Relaxed structures from a DFT study of interstitial H near the interface of amorphous Al2O3 on ZnO(11-20)

They can include metastable forms and reference structures, such as a clean host or a free molecule. Learned potentials proposed many of the starting structures, and made any amorphous part.

A periodic cell (Al100HO278Zn128, net moment 1 μB), relaxed in HSE06:
507
Lattice="11.2082 10.4233 0 -11.2082 10.4233 0 0 0 24.4161" pbc="T T T"
Zn -3.681 13.136 0.246
Zn 7.526 13.137 0.244
O -7.263 7.173 0.497
O 3.945 7.173 0.498
O -1.532 1.75 0.575
Zn 3.837 5.168 0.6
O -3.653 10.053 0.574
O 7.556 10.052 0.572
Zn -1.658 10.217 0.576
Zn 9.55 10.215 0.574
O -1.536 12.174 0.574
Zn 3.836 15.592 0.6
O -3.652 4.614 0.71
O 1.865 4.64 0.737
O -3.654 15.035 0.714
O 1.864 15.063 0.736
Zn 1.859 2.635 0.774
O -1.735 7.296 0.818
Zn -3.578 7.933 0.795
Zn 1.994 7.926 0.762
Zn 7.627 7.932 0.796
O -9.206 9.825 0.81
O 2.001 9.824 0.811
O -7.428 12.518 0.826
O 3.779 12.517 0.826
Zn 1.858 13.058 0.773
O -1.738 17.719 0.814
Zn 1.994 18.351 0.758
Zn -1.894 5.26 0.911
Zn -7.462 10.507 0.91
Zn 3.746 10.507 0.909
Zn -1.896 15.682 0.906
Zn -6.377 7.822 2.246
Zn 4.829 7.821 2.25
O -4.491 12.515 2.197
O 6.718 12.515 2.194
Zn -0.861 12.959 2.25
Zn -0.86 2.535 2.251
O 4.727 4.662 2.278
Zn -4.568 5.215 2.256
O -4.521 7.217 2.342
O 6.684 7.216 2.344
O -6.338 9.812 2.325
O -0.827 9.787 2.331
O 4.87 9.812 2.325
O 10.382 9.788 2.33
Zn -10.174 10.418 2.349
Zn 1.034 10.417 2.349
Zn -4.482 10.56 2.288
Zn 6.726 10.56 2.285
O 4.729 15.084 2.276
Zn -4.569 15.636 2.26
O 1.043 1.987 2.38
O -0.802 4.537 2.357
O 1.125 7.195 2.423
Zn -0.73 7.831 2.414
O 1.041 12.409 2.378
Zn -6.333 13.116 2.383
Zn 4.875 13.115 2.382
O -0.804 14.961 2.353
O 1.123 17.619 2.417
Zn -0.732 18.254 2.408
Zn 1.036 5.241 2.457
Zn 1.034 15.664 2.455
O -1.728 1.976 3.927
O -3.619 4.608 3.919
O -7.293 7.22 3.898
O 3.916 7.22 3.905
O -3.596 9.806 3.892
O 7.613 9.804 3.887
O -7.301 12.407 3.944
O -1.73 12.399 3.924
O 3.906 12.405 3.941
Zn -3.593 13.055 3.858
Zn 7.616 13.056 3.853
O -3.622 15.031 3.924
Zn 3.874 15.663 3.948
Zn 2.026 2.585 3.98
O 2.022 4.569 3.998
Zn -1.744 5.18 3.989
Zn 3.874 5.24 3.952
O -1.713 7.165 3.988
Zn -3.581 7.818 3.958
Zn 2.047 7.847 4.019
Zn 7.622 7.816 3.962
O -9.18 9.821 3.981
O 2.027 9.819 3.982
Zn -7.302 10.419 3.953
Zn -1.728 10.418 3.956
Zn 3.904 10.417 3.952
Zn 9.481 10.419 3.955
Zn 2.025 13.008 3.979
O 2.022 14.991 3.994
Zn -1.746 15.603 3.985
O -1.717 17.588 3.98
Zn 2.049 18.272 4.011
Zn -0.776 2.573 5.549
Zn -4.515 5.202 5.55
Zn -6.362 7.807 5.546
Zn -4.493 10.411 5.542
Zn 6.713 10.411 5.532
O -4.492 12.395 5.516
O 6.716 12.394 5.511
Zn -0.778 12.994 5.547
O 1.099 1.964 5.604
O -0.775 4.555 5.587
O 4.819 4.582 5.556
Zn 1.092 5.185 5.625
O -4.498 7.182 5.585
O 1.112 7.167 5.623
O 6.709 7.182 5.596
Zn -0.765 7.786 5.597
Zn 4.842 7.804 5.557
O -6.365 9.784 5.557
O -0.781 9.769 5.572
O 4.843 9.782 5.556
O 10.428 9.775 5.574
Zn -10.12 10.407 5.599
Zn 1.086 10.403 5.599
O 1.097 12.383 5.601
Zn -6.361 13.02 5.565
Zn 4.846 13.019 5.562
O -0.775 14.975 5.579
O 4.82 15.003 5.552
Zn -4.514 15.623 5.558
Zn 1.09 15.608 5.621
O 1.11 17.592 5.612
Zn -0.766 18.214 5.583
O -3.565 4.546 7.148
O 7.649 9.756 7.143
Zn -3.548 12.981 7.145
Zn 7.662 12.989 7.135
O -1.678 1.93 7.191
Zn 2.049 2.568 7.223
O 2.041 4.549 7.231
Zn -1.691 5.156 7.228
Zn 3.907 5.18 7.198
O -1.689 7.139 7.215
O -7.281 7.16 7.173
O 3.93 7.161 7.193
Zn -3.558 7.772 7.211
Zn 2.053 7.775 7.245
Zn 7.657 7.777 7.215
O -3.561 9.75 7.152
O -9.17 9.763 7.203
O 2.035 9.755 7.202
Zn -7.298 10.392 7.176
Zn -1.692 10.36 7.225
Zn 3.901 10.389 7.171
Zn 9.518 10.37 7.226
O -1.682 12.342 7.181
O -7.285 12.375 7.18
O 3.921 12.372 7.176
Zn 2.046 12.989 7.22
O -3.565 14.965 7.156
O 2.04 14.968 7.222
Zn -1.688 15.573 7.224
Zn 3.902 15.603 7.19
O -1.687 17.558 7.196
Zn 2.058 18.205 7.227
Zn -0.732 2.523 8.812
O -0.752 4.504 8.838
O 4.852 4.543 8.813
Zn -4.495 5.152 8.766
Zn -0.736 7.742 8.822
Zn -6.348 7.765 8.801
Zn 4.879 7.771 8.815
O -6.352 9.741 8.774
O -0.754 9.722 8.849
O 4.85 9.747 8.771
Zn -4.474 10.344 8.795
Zn -10.1 10.373 8.831
Zn 1.108 10.363 8.832
Zn 6.715 10.377 8.761
O -4.456 12.328 8.779
O 6.747 12.359 8.772
Zn -0.729 12.914 8.803
Zn -6.316 12.982 8.784
Zn 4.879 12.988 8.782
O -0.739 14.89 8.813
O 4.837 14.969 8.812
Zn -4.481 15.584 8.777
Zn -0.707 18.161 8.786
O -0.754 20.142 8.85
O 1.149 1.934 8.866
Zn 1.116 5.132 8.873
O -4.478 7.132 8.854
O 1.137 7.119 8.875
O 6.76 7.147 8.884
O 1.158 12.346 8.865
Zn 1.116 15.549 8.868
O 1.16 17.537 8.856
O -3.546 4.489 10.335
O 7.668 9.746 10.341
O -3.544 14.889 10.336
O -1.618 1.84 10.446
Zn 3.92 5.133 10.442
O -7.253 7.118 10.43
O -1.651 7.065 10.426
O 3.963 7.115 10.434
O -9.166 9.71 10.41
O -3.518 9.672 10.369
O 2.045 9.705 10.411
Zn -7.308 10.365 10.376
Zn 3.896 10.37 10.377
O -1.621 12.242 10.441
O -7.221 12.352 10.402
O 3.989 12.357 10.407
Zn -3.487 12.91 10.379
Zn 7.724 12.93 10.373
Zn 3.91 15.561 10.444
O -1.583 17.402 10.357
Zn 2.117 2.535 10.49
O 2.046 4.529 10.497
Zn -1.669 5.07 10.499
Zn -3.518 7.706 10.471
Zn 2.093 7.74 10.473
Zn 7.77 7.73 10.461
Zn 9.571 10.271 10.544
Zn 2.113 12.957 10.491
O 2.039 14.951 10.499
Zn -1.655 15.434 10.478
Zn 2.084 18.166 10.468
Zn -1.64 10.245 10.553
H 8.602 8.543 11.922
O -6.29 9.723 11.935
O 4.911 9.723 11.939
Zn -0.576 2.366 12.028
Zn -4.407 5.075 12.017
Zn 6.778 10.255 12.037
O -4.415 12.24 12.048
Zn -0.58 12.769 12.023
Zn -4.403 15.488 12.017
Zn -0.775 18.022 12.046
O -0.683 4.344 12.086
Zn -0.749 7.604 12.089
Zn -6.341 7.73 12.075
Zn 4.873 7.725 12.083
Zn -4.4 10.211 12.073
O 1.306 12.201 12.15
O 6.793 12.27 12.05
Zn -6.323 12.902 12.079
Zn 4.877 12.921 12.085
O -0.683 14.744 12.085
O -6.314 14.922 12.092
O 4.892 14.941 12.1
O 1.307 1.79 12.152
Zn 1.159 5.084 12.23
O -4.48 7.061 12.245
O 1.216 7.148 12.241
O -0.691 9.587 12.214
Zn -10.007 10.239 12.156
Zn 1.196 10.227 12.155
Zn 1.149 15.507 12.233
O 1.199 17.578 12.233
O -0.689 20.04 12.23
O 6.698 7.026 12.303
O -3.193 4.125 13.138
O -3.191 14.526 13.132
O -1.988 6.499 13.208
O -3.14 9.247 13.193
O 8.023 9.276 13.232
O -8.548 9.4 13.22
O 2.658 9.397 13.225
O -1.976 16.904 13.246
O 2.466 4.167 13.402
O 3.738 6.766 13.414
O -1.906 11.94 13.426
O -7.483 12.017 13.386
O 3.725 12.02 13.384
O 9.301 11.952 13.433
Al -3.451 12.851 13.435
Al 7.759 12.871 13.442
O 2.463 14.584 13.4
O 3.733 17.197 13.406
Al -7.061 10.311 13.516
Al 4.141 10.314 13.522
Al 4.005 5.014 13.597
Al -3.354 7.549 13.588
Al 7.847 7.52 13.604
Al 2.281 7.745 13.59
Al 3.993 15.445 13.61
Al 2.269 18.173 13.58
Al -1.545 4.817 13.652
Al -1.546 15.214 13.65
Al 2.179 2.395 13.764
Al 2.175 12.811 13.759
Al -1.625 9.931 13.911
Al 9.594 9.954 13.93
O 0.216 15.952 14.347
O 0.568 2.871 14.366
O 0.207 5.541 14.357
O 0.57 13.282 14.37
O -5.683 9.977 14.473
O 5.519 9.99 14.482
O -0.117 0.269 14.633
O -0.119 10.675 14.617
O -1.279 8.328 14.842
O -4.426 12.417 14.825
O 6.783 12.428 14.827
O -1.299 18.766 14.836
Al -0.819 1.955 14.859
Al -0.819 12.36 14.854
O -6.296 14.634 14.861
O 4.914 14.638 14.862
O -1.691 3.704 15.086
O 1.352 8.112 15.096
O -1.691 14.111 15.085
Al -0.097 17.482 15.125
O 1.329 18.535 15.079
Al -0.071 7.063 15.161
Al 1.278 4.342 15.303
O -3.695 7.315 15.336
Al 1.281 14.761 15.298
O 7.507 7.318 15.35
Al -4.426 10.687 15.389
Al 6.775 10.701 15.396
O -2.663 10.382 15.521
O 8.54 10.395 15.521
O 2.733 5.541 15.716
Al -10.229 9.847 15.719
Al 0.981 9.851 15.715
O -8.793 10.779 15.739
O 2.412 10.791 15.727
O 2.744 15.968 15.703
O 2.511 2.978 15.777
O 2.512 13.407 15.784
Al -5.061 13.638 15.955
Al 6.148 13.644 15.959
Al 3.774 4.147 16.261
O -4.349 4.854 16.262
O -6.235 7.702 16.335
O 4.968 7.703 16.337
Al -2.243 7.797 16.279
Al 3.776 14.572 16.263
O -4.352 15.273 16.26
Al -2.247 18.222 16.284
Al -4.906 6.522 16.435
Al 6.293 6.517 16.443
O -1.082 1.826 16.618
O -0.918 6.65 16.646
O -1.074 12.238 16.615
O -0.918 17.076 16.629
Al -1.241 3.582 16.79
Al -1.235 13.994 16.786
O 0.357 4.37 16.878
Al -8.054 11.928 16.862
Al 3.153 11.932 16.86
O -6.565 13.109 16.94
O 4.646 13.11 16.941
O 0.357 14.794 16.871
Al 3.433 6.739 16.983
Al 3.438 17.161 16.98
O -4.876 10.493 17.073
O 6.331 10.501 17.079
Al -1.762 10.606 17.086
Al 9.444 10.615 17.088
O -0.126 9.731 17.211
O -0.131 20.157 17.212
O -3.943 13.165 17.355
O 7.267 13.171 17.359
O 4.54 5.371 17.472
O 4.538 15.792 17.476
Al -6.19 9.126 17.618
Al 5.015 9.125 17.619
O 1.719 6.818 17.727
O -2.509 8.79 17.684
O 8.695 8.793 17.686
O 1.723 17.239 17.72
O 3.929 10.492 17.845
Al -3.792 4.571 17.92
O -7.272 10.495 17.853
Al -3.791 14.986 17.915
Al 0.177 5.911 17.984
O -4.012 6.577 18.006
Al 0.178 16.334 17.971
O -4.014 16.997 18.01
O -2.024 4.433 18.15
O -2.024 14.85 18.142
Al -4.186 11.679 18.228
Al 7.022 11.686 18.233
O -7.35 7.903 18.398
O 3.858 7.902 18.402
O -9.059 12.033 18.442
O 2.149 12.035 18.442
O -2.535 11.158 18.621
O 8.673 11.161 18.623
O 2.769 4.163 18.879
Al -3.631 8.084 18.869
Al 7.574 8.083 18.87
Al -0.115 9.038 18.861
O 2.77 14.586 18.884
Al -0.116 19.462 18.861
Al 4.497 4.487 19.032
Al 4.497 14.911 19.035
Al 1.319 3.058 19.114
O -0.525 7.316 19.127
Al 2.343 7.663 19.142
O -5.077 9.094 19.137
O 6.129 9.094 19.138
Al 1.319 13.483 19.114
O -0.526 17.739 19.118
Al 2.343 18.084 19.137
Al -8.381 10.567 19.188
Al 2.826 10.568 19.186
O -4.957 14.589 19.23
O 6.253 14.593 19.235
O -9.586 9.254 19.298
O 1.623 9.256 19.301
O -0.345 2.396 19.371
O 0.379 4.757 19.405
O -0.345 12.818 19.368
O 0.376 15.181 19.395
Al -1.245 3.955 19.74
Al -1.246 14.378 19.733
O -4.922 11.895 19.915
O 6.286 11.898 19.918
Al -1.527 11.693 20.08
Al 9.681 11.694 20.082
O -0.826 9.957 20.196
O 10.383 9.958 20.196
O -2.568 2.782 20.306
O -2.568 13.204 20.302
Al -5.489 10.254 20.433
Al 5.719 10.255 20.433
O 2.177 6.652 20.484
O -3.062 7.73 20.492
O 8.147 7.73 20.491
Al -4.241 13.554 20.508
Al 6.968 13.556 20.512
O 2.178 17.075 20.481
Al -1.415 6.963 20.64
O -7.293 10.309 20.645
O 3.915 10.31 20.643
Al -1.414 17.385 20.633
Al 2.325 4.818 20.669
Al 2.327 15.241 20.67
O 4.188 4.738 20.775
O 4.19 15.161 20.779
O 1.764 3.055 20.882
O -1.743 5.236 20.896
O 1.759 13.48 20.883
O -1.744 15.659 20.89
O -4.334 4.375 21.8
O -0.181 7.625 21.763
O -4.573 9.65 21.82
O 6.636 9.65 21.82
O -4.336 14.797 21.796
O -0.182 18.046 21.759
O -1.069 1.188 21.967
Al -0.332 9.949 21.953
O -9.825 10.592 22.021
O 1.383 10.592 22.021
O -1.069 11.612 21.965
Al -0.331 20.372 21.953
Al 5.284 5.079 22.092
O -5.752 6.838 22.136
O 5.456 6.837 22.135
Al 1.601 7.106 22.133
Al -4.112 7.783 22.1
Al 7.096 7.782 22.099
Al 5.285 15.502 22.095
Al 1.601 17.529 22.13
Al 1.649 1.971 22.202
Al 1.647 12.394 22.201
Al -8.068 10.117 22.322
Al 3.14 10.117 22.321
O 1.834 5.289 22.362
O 1.836 15.713 22.362
Al -2.562 4.946 22.489
O -8.274 8.28 22.519
O 2.934 8.28 22.519
Al -2.563 15.368 22.483
O -7.905 11.999 22.709
O 3.302 12 22.707
O -2.736 6.789 22.772
O -2.739 17.209 22.771
O -2.416 3.314 23.106
O -2.418 13.739 23.104
Al -1.085 2.279 23.365
Al -6.631 7.926 23.389
Al 4.577 7.926 23.389
O -1.041 9.231 23.425
Al -1.086 12.703 23.363
O -1.041 19.652 23.423
O 0.679 2.751 23.497
Al -0.983 7.37 23.534
O 0.678 13.174 23.497
O -6.579 14.591 23.488
O 4.629 14.59 23.489
Al -0.985 17.792 23.531
O -0.898 5.332 23.581
O -6.692 9.812 23.556
O 4.516 9.812 23.556
Al -4.849 10.161 23.587
Al 6.359 10.161 23.586
O -5.084 11.995 23.622
O 6.123 11.995 23.62
O -0.898 15.756 23.577
Al -6.652 12.816 23.656
Al 4.555 12.816 23.656
Al 0.85 5.12 23.767
O -4.821 8.251 23.785
O 6.386 8.251 23.785
Al 0.85 15.544 23.766
O 0.877 7.007 23.903
O 0.876 17.431 23.9
